Calculated properties

formula & space group & functional & D(E) averaged from about 0.2 eV below to about 0.2 eV above EF [states/eV per atom] \\
\hline
Sr2Au3ZnGa4 & P-4m2, no. 115 & r2SCAN & 0.416 \\